Calculated properties

Task: estimate the DFT (r2SCAN) result for Mg2RhZn [No. 63].
Answer: mean Bader charge (Mg) 1.52 e, mean Bader charge (Rh) -2.67 e and mean Bader charge (Zn) -0.38 e

Task: estimate the r2SCAN+rVV10 result for RbLiPuS3 [No. 11].
Answer: electron density of states mass 11 m_e, effective density of conduction states at 300 K 8.6e+20 per cm³, distance to the next conduction band of its spin 0.00 eV, distance to the conduction bottom of the other spin 1.25 eV, hole mass 1.1 m_e and hole density of states mass 2.1 m_e

Task: estimate the DFT (r2SCAN) result for PdAg5Au6 [C2/m].
Answer: mean Bader basin volume (Pd) 16.5 Å³, mean Bader basin volume (Ag) 15.9 Å³ and mean Bader basin volume (Au) 18.3 Å³

Task: estimate the DFT (r2SCAN) result for HfZrRh2Cu2In2 [P-4m2].
Answer: mean Bader basin volume (Hf) 13.6 Å³, mean Bader basin volume (Zr) 13.7 Å³, mean Bader basin volume (Rh) 20.7 Å³, mean Bader basin volume (Cu) 14.8 Å³ and mean Bader basin volume (In) 17.3 Å³

Q: What does DFT (r2SCAN) give for Ba2CaAg2 [P4/mbm]?
A: The unscreened plasma energy of free electrons is 2.45 eV, the least unscreened plasma energy over polarisations is 2.38 eV, the lowest plasmon is 7.93 eV, the plasmonic quality −ε1/ε2 at 633 nm is 0.99, the sunlight absorbed by an opaque piece is 38 % and the daylight through a 10 nm film is 53 %.

Task: estimate the DFT (r2SCAN) result for TiNi [I4/mmm].
Answer: log moment slope with log volume 6.54 and hydrostatic bulk modulus 156 GPa
Measurements on TiNi (phase not stated) find a bulk modulus of 140 GPa.

Task: estimate the r2SCAN+U result for K2SrNpF8 [No. 47].
Answer: sizes of spin moments (with spin-orbit coupling, Np) 2.49 μB and net spin moment (with spin-orbit coupling) 2.88 μB per formula unit

Task: estimate the r2SCAN+rVV10 result for C14H13N3O8 [No. 2].
Answer: volume 8.8 Å³/atom